Formula & Symmetry & System & Functional & Remark & Result & measured \\
\hline
monoclinic In$_{2}$Ga$_{2}$S$_{3}$Se & Cm, monoclinic & 2D sheet, 2-layer-thick film & SCAN & - & computed minimum direct energy gap 1.878 eV & - \\
monoclinic HfZr$_{2}$TiS$_{8}$ & Pm, monoclinic & - & HSE06+D3 & - & computed minimum direct energy gap 1.579 eV & - \\
monoclinic TeO$_{3}$ (tellurium trioxide) & C2/m, monoclinic & 2D sheet, 2-layer-thick film & r²SCAN+rVV10 & - & computed minimum direct energy gap 3.586 eV & - \\
orthorhombic Y$_{2}$Se$_{3}$ (yttrium sesquiselenide) & Fddd, orthorhombic & (001) facet, film thickness 6.0 Å & HISS & - & computed minimum direct energy gap 3.108 eV & - \\
trigonal RbKCd$_{2}$As$_{2}$(11$\bar{2}$0) surface & P$\bar{3}$m1, trigonal & film thickness 4.5 Å & HSE06 hybrid DFT & - & computed minimum direct energy gap 1.820 eV & - \\
monoclinic TiCl$_{2}$ (titanium dichloride) & C2/m, monoclinic & 2D sheet, 2-layer-thick film & rev-vdW-DF2 & - & computed minimum direct energy gap 0.321 eV & - \\
orthorhombic Al$_{5}$P$_{2}$AsSb$_{2}$(100) surface & Imm2, orthorhombic & film thickness 6.1 Å & MS2 & - & computed minimum direct energy gap 0.502 eV & - \\
tetragonal Ag$_{2}$HgGeTe$_{4}$(100) surface & I$\bar{4}$2m, tetragonal & film thickness 9.5 Å & HSE12s & - & computed minimum direct energy gap 0.710 eV & - \\
orthorhombic MgZnS$_{2}$(001) surface & Pnma, orthorhombic & film thickness 6.9 Å & HISS & - & computed minimum direct energy gap 4.377 eV & - \\
triclinic CdHg$_{2}$SeO$_{6}$(001) surface & P$\bar{1}$, triclinic & film thickness 13.9 Å & HSEsol & - & computed minimum direct energy gap 2.814 eV & - \\
monoclinic Y$_{3}$Sc$_{2}$InN$_{6}$(100) surface & C2/m, monoclinic & film thickness 5.0 Å & HSE12 & - & computed minimum direct energy gap 0.427 eV & - \\
rhombohedral Cd$_{2}$Zn$_{2}$Se$_{3}$Te & R3m, rhombohedral & - & HSE06 hybrid DFT & - & computed minimum direct energy gap 1.316 eV & - \\
monoclinic MgCdSe$_{2}$(010) surface & Cm, monoclinic & film thickness 8.5 Å & HISS+SOC & - & computed minimum direct energy gap 3.240 eV & - \\
hexagonal RbZnP(11$\bar{2}$0) surface & P$\bar{6}$m2, hexagonal & film thickness 6.1 Å & HISS+SOC & - & computed minimum direct energy gap 1.968 eV & - \\
GaAlSb2 & Pmn21 & (100) surface, 17.3 Å film & HSE06 hybrid DFT & - & computed minimum direct energy gap 1.561 eV & - \\
CaMg2S3 & Immm & (010) surface, 8.1 Å film & HISS & - & computed minimum direct energy gap 4.629 eV & - \\
monoclinic LiBaGaP$_{2}$(100) surface & C2/m, monoclinic & film thickness 5.4 Å & HSE12 & - & computed minimum direct energy gap 1.929 eV & - \\
orthorhombic CsYbI$_{3}$(001) surface & Pnma, orthorhombic & film thickness 8.3 Å & HSE06 hybrid DFT & 4f levels left out & computed minimum direct energy gap 4.777 eV & - \\
rhombohedral CdS (cadmium(II) sulfide) & R3m, rhombohedral & (11$\bar{2}$0) facet, film thickness 4.1 Å & HSEsol & - & computed minimum direct energy gap 3.152 eV & bulk CdS (P63mc): band gap = 2.42 eV (bulk) \\
rhombohedral Li$_{4}$SrBi$_{2}$ & R$\bar{3}$m, rhombohedral & - & HSE06 hybrid DFT & - & computed minimum direct energy gap 1.276 eV; m$_{h}$* (harmonic average over directions) 0.207 m0 & - \\
tetragonal B$_{3}$N$_{2}$P(100) surface & I$\bar{4}$m2, tetragonal & film thickness 8.3 Å & HISS & - & computed minimum direct energy gap 2.670 eV & - \\
tetragonal CaCu$_{2}$GeS$_{4}$ & I$\bar{4}$2m, tetragonal & - & HSE06 hybrid DFT & - & computed minimum direct energy gap 2.569 eV & - \\
orthorhombic PdF$_{4}$ (palladium tetrafluoride) & Cmce, orthorhombic & 2D sheet, 2-layer-thick film & HSE06+D3(BJ) & doubtful & computed minimum direct energy gap 0.857 eV & - \\
Sc2InN3 & Pmmn & (010) surface, 6.8 Å film & HSE06 hybrid DFT & - & computed minimum direct energy gap 2.571 eV & - \\